formula & case & method & remark & r(O-Si) [angstrom] & O–Zr bond length to the adsorbate [angstrom] & hydrogen-bond distance to the H of the donor O–H group [angstrom] \\
\hline
alpha-quartz SiO₂(0001) bearing 9.7 geminal silanol groups per square nanometer & surface O atom (bonded to Si, and to Zr of the adsorbate; accepting an H bond from O; 0.3 Å above the adsorbate-free surface's top heavy atom) beside reacted Zr(NMe2)4 (turned into C8H25N4Zr (with H from the slab, on O)), adsorbed at a surface density of 0.70 × 10¹⁴ per cm² & r2SCAN+rVV10 & other products may be lower & 1.60 & 2.18 & 1.82 \\